Within DFT-PBEsol, the (11-20) surface of TaNbInC (P-6m2) (7.9 Å film) is found to have a workfunction of 3.82 eV.
Within hybrid DFT (HSE06), the (311) surface of IrSn2 (Fm-3m) (7.7 Å film) is found to have a workfunction of 4.61 eV.
Within HISS, the (10-10) face of Hf2NiAsP (#194) (t_film = 13.0 Å) is found to have a workfunction of 3.90 eV.
Within DFT-PBEsol, the (100) face of U2Co2In (#127) (t_film = 3.7 Å) is found to have a workfunction of 3.44 eV.
The (001) surface of Sc2SiSe (Cmcm) (3.7 Å film) was studied in hybrid DFT (HSE06), where its workfunction equals 3.33 eV.
Within DFT (r2SCAN), the (100) face of PuMn2Si2 (#139) (t_film = 7.6 Å) is found to have a workfunction of 3.83 eV.
Within WC, the (110) surface of HfAu2Zn (Fm-3m) (9.2 Å film) is found to have a workfunction of 4.63 eV.
The (110) surface of RhCo (P4mm) (5.5 Å film) was studied in DFT (r2SCAN) (remark: doubtful), where its workfunction equals 4.71 eV.
Within hybrid DFT (HSE06), the (11-20) face of CuAl4 (#166) (t_film = 11.2 Å) is found to have a workfunction of 4.22 eV.
Within r2SCAN+SOC, the (100) surface of LuZnSn2 (P4/nmm) (4.3 Å film) is found to have a workfunction of 4.13 eV.
Within DFT (r2SCAN), the (11-20) surface of Zr2AlC (R-3m) (6.6 Å film) is found to have a workfunction of 3.06 eV.
Within DFT (r2SCAN), the (110) face of Sc8RuCu2 (#12) (t_film = 8.9 Å) is found to have a workfunction of 3.17 eV.